Simulation summary

Within ωB97M-V//ωB97X-D3(BJ), the gas-phase dissociation Ru(chd)(CO)3⁻ (rearranged) → Ru(chd)(CO)2⁻ + CO (chd: 1,3-cyclohexadiene) (remark: not checked against measurements) is found to have a dissociation energy at 0 K of 0.78 eV.
Within ωB97M-V//ωB97X-D3(BJ), the gas-phase dissociation MoO2Cl2(SMe2)⁺ (rearranged) → MoO2Cl2⁺ + Me2S (remark: not checked against measurements) is found to have a dissociation energy at 0 K of 3.94 eV.
the gas-phase dissociation CO2⁺ → CO⁺ + O was studied in ωB97M-V//ωB97X-D3(BJ) (remark: not checked against measurements), where its dissociation energy at 0 K equals 5.97 eV.
gas-phase Rh-atom loss from the Rh(NH2)⁺ cation to form NH2⁺ was studied in ωB97M-V//ωB97X-D3(BJ) (remark: not checked against measurements; a ground state's spin is unsure; an atom's spin-orbit lowering may be too small), where its dissociation energy at 0 K equals 6.33 eV.
Within ωB97M-V//ωB97X-D3(BJ), the gas-phase reaction CCl3I⁻ → CCl2I⁻ + Cl (remark: not checked against measurements) is found to have a dissociation energy at 0 K of 2.48 eV.
Within ωB97M-V//ωB97X-D3(BJ), the reaction PH(OH)⁺(g) → PH⁺(g) + OH(g) (remark: not checked against measurements) is found to have a dissociation energy at 0 K of 5.63 eV.
Within ωB97M-V//ωB97X-D3(BJ), the gas-phase reaction AlH(SiH3)⁻ → Al(SiH3)⁻ + H (remark: not checked against measurements) is found to have a dissociation energy at 0 K of 3.04 eV.
Within ωB97M-V//ωB97X-D3(BJ), the gas-phase dissociation Ru(EtCp)Et(CO)2⁺ → Ru(EtCp)Et(CO)⁺ + CO (remark: not checked against measurements) is found to have a dissociation energy at 0 K of 0.82 eV.
Within ωB97M-V//ωB97X-D3(BJ), the gas-phase dissociation NbFCl⁺ → NbF⁺ + Cl (remark: not checked against measurements) is found to have a dissociation energy at 0 K of 4.32 eV.
the gas-phase reaction SiCl2(OSiH3)⁻ → SiCl(OSiH3)⁻ + Cl was studied in ωB97M-V//ωB97X-D3(BJ) (remark: not checked against measurements), where its dissociation energy at 0 K equals 4.85 eV.
the gas-phase dissociation AlCl2(NMe2)⁺ → AlCl(NMe2) + Cl⁺ was studied in ωB97M-V//ωB97X-D3(BJ) (remark: not checked against measurements), where its dissociation energy at 0 K equals 9.77 eV.
Within ωB97M-V//ωB97X-D3(BJ), the gas-phase dissociation GeCl(NH2)3⁺ → Ge(NH2)3 + Cl⁺ (remark: not checked against measurements) is found to have a dissociation energy at 0 K of 8.22 eV.
Within ωB97M-V//ωB97X-D3(BJ), the gas-phase dissociation AlMe(OiPr)⁺ → AlMe⁺ + OiPr (remark: not checked against measurements) is found to have a dissociation energy at 0 K of 4.87 eV.
the gas-phase dissociation SbH2(NHMe)⁻ → SbH2⁻ + NHMe was studied in ωB97M-V//ωB97X-D3(BJ) (remark: not checked against measurements; the ion is at best metastable), where its dissociation energy at 0 K equals 0.61 eV.
Within ωB97M-V//ωB97X-D3(BJ), the gas-phase dissociation TiCpMe⁻ → TiCp⁻ + CH3 (remark: not checked against measurements; a ground state's spin is unsure; more diffuse functions might bind the anion more) is found to have a dissociation energy at 0 K of 2.65 eV.
Within ωB97M-V//ωB97X-D3(BJ), the gas-phase dissociation GeMe3I⁻ (in loosely held pieces) → GeMe2I⁻ + CH3 (remark: not checked against measurements) is found to have a dissociation energy at 0 K of 1.26 eV.